{"compound": "monoclinic (P21/c) ZrO2 with Ho on 18.8% of the cation sites and compensating vacancies on 4.69% of the O sites", "system": "stress-free, one quasi-random Zr26Ho6O61 cell", "method": "r2SCAN+rVV10", "effective coordination number of holmium": 6.6, "mean Ho bond length [Å]": 2.280, "effective coordination number of zirconium": 6.4, "mean Zr bond length [Å]": 2.131, "effective coordination number of oxygen": 3.3, "mean O bond length [Å]": 2.151}